DFT results

| Formula | Space group | Case | Theory | Remark | Result |
|---|---|---|---|---|---|
| Ir₃S₈ | R3̄ | substitutional O impurity at the S site (OS) (3-fold site), 1 in 24 | DFT (r2SCAN) | - | density of states within about 0.4 eV of the Fermi level 0.216 states/eV per atom |
| C₃N₄Nb₆Ta | Cm | - | BEEF-vdW | - | density of states within about 0.4 eV of the Fermi level 0.487 states/eV per atom |
| CsCl-type LaIn | Pm-3m | neutral La vacancy, 32-atom cell | r2SCAN+rVV10 | - | density of states within about 0.4 eV of the Fermi level 0.667 states/eV per atom |
| Ti5Sn3 | P63/mcm | La substituting for Ti (15-fold site), 1 in 20 | hybrid DFT (HSE06) | - | density of states within about 0.4 eV of the Fermi level 0.540 states/eV per atom |
| La7Bi3N2 | I4/mmm | In substituting for Bi (9-fold site), 1 in 6 | hybrid DFT (HSE06) | - | density of states within about 0.4 eV of the Fermi level 0.592 states/eV per atom |
| SrRh6Sb3As | P-6m2 | Ru substituting for Rh (11-fold site), 1 in 18 | r2SCAN+rVV10 | - | density of states within about 0.4 eV of the Fermi level 0.446 states/eV per atom |
| Al₂C₂HfZr₃ | P3m1 | neutral C self-interstitial (Cᵢ), 32-atom cell | DFT (r2SCAN) | - | density of states within about 0.4 eV of the Fermi level 0.390 states/eV per atom |
| Zr3SOSe3Te | Cm | - | rev-vdW-DF2 | - | density of states within about 0.4 eV of the Fermi level 0.193 states/eV per atom |
| Au₆Ba₂MgSi | R3̄m | substitutional Pd impurity at the Au site (PdAu), 1 in 18 | hybrid DFT (HSE06) | - | density of states within about 0.4 eV of the Fermi level 0.367 states/eV per atom |
| L12 CrNi₃ | Pm3̄m | - | DFT-PBEsol | - | density of states within about 0.4 eV of the Fermi level 1.198 states/eV per atom; spin polarisation near the Fermi level 65.97 %; largest spin moment on one atom 2.007 μB |
| Pt₃SSe₃Te₂ | P1 | substitutional I impurity at the Te site (ITe) (site 1 of 2), 1 in 8 | hybrid DFT (HSE06) | - | density of states within about 0.4 eV of the Fermi level 0.247 states/eV per atom |
| Hf₂VZn | P4/mmm | neutral Zn-on-vanadium antisite defect (Zn_V), 32-atom cell | DFT (r2SCAN) | - | density of states within about 0.4 eV of the Fermi level 0.721 states/eV per atom; spin polarisation near the Fermi level -28.50 %; net spin moment of the cell 15.66 μB; largest spin moment on one atom 2.122 μB |
| Co₃Rh | Pm3̄m | substitutional Cu impurity at the Rh site (CuRh), 1 in 8 | DFT (r2SCAN) | - | density of states within about 0.4 eV of the Fermi level 0.779 states/eV per atom; spin polarisation near the Fermi level -63.71 %; net spin moment of the cell 54.01 μB; largest spin moment on one atom 2.093 μB |
| YRh2Zn3 | P6/mmm | Al substituting for Zn, 1 in 18 | r2SCAN+SOC | - | density of states within about 0.4 eV of the Fermi level 0.571 states/eV per atom |
| AlLu₃Ru₂ | P4/mmm | - | OFR2 | - | density of states within about 0.4 eV of the Fermi level 0.537 states/eV per atom |
| AlCNbZr | P3̄m1 | substitutional Sn impurity at the Al site (SnAl), 1 in 8 | HSE12 | - | density of states within about 0.4 eV of the Fermi level 0.262 states/eV per atom |
| C₃Nb₂Ta₄ | P3m1 | neutral Ta-on-Nb antisite defect (TaNb) (site 1 of 2), 36-atom cell | hybrid DFT (HSE06) | - | density of states within about 0.4 eV of the Fermi level 0.221 states/eV per atom |
| Ta2Nb5Pd | I4/mmm | - | hybrid DFT (HSE06) | - | density of states within about 0.4 eV of the Fermi level 0.804 states/eV per atom |
| Co₂PtTi | P4/mmm | substitutional Au impurity at the Pt site (AuPt), 25% Au | hybrid DFT (HSE06) | doubtful: it relaxed to a cell whose proportions differ from the given one's by over 8% | density of states within about 0.4 eV of the Fermi level 0.364 states/eV per atom; spin polarisation near the Fermi level -13.86 %; net spin moment of the cell 7.943 μB; largest spin moment on one atom 1.804 μB |
| BaH₄Ti | R3̄m | neutral missing Ba atom (VBa), 42-atom cell | optB86b-vdW | doubtful: the cells may differ in a second way, such as a distortion that only some of them made, so their differences needn't come from the stated change | density of states within about 0.4 eV of the Fermi level 0.162 states/eV per atom |
| Cu₆Pd | R3̄m | neutral Pd-on-Cu antisite defect (PdCu) (site 3 of 3), 28-atom cell | HSEsol | - | density of states within about 0.4 eV of the Fermi level 0.230 states/eV per atom |
| InPtZr₆ | Pm3̄ | - | r2SCAN+rVV10 | - | density of states within about 0.4 eV of the Fermi level 0.962 states/eV per atom |
| HfPdCu | P4/nmm | Ni substituting for Pd, 1 in 8 | GAM | - | density of states within about 0.4 eV of the Fermi level 0.439 states/eV per atom |
| LaIrCu | C2/m | - | DFT-PBEsol | - | density of states within about 0.4 eV of the Fermi level 0.545 states/eV per atom |